Within HSE06, BaIn2TeSe3 (#5) is found to have a theoretical VBM–CBM gap of 2.58 eV.

ordered Sn0.25Ge0.75O (#1) (+1.5% biaxial strain in the (001) plane) was studied in DD-r2SCANH, where its theoretical VBM–CBM gap equals 2.92 eV.